When Mo3Ru3AgAl in Pmm2 is calculated with WC (remark: doubtful: it includes the strain energy of another functional's geometry), the ΔE$_{f}$ is 0.17 eV per atom.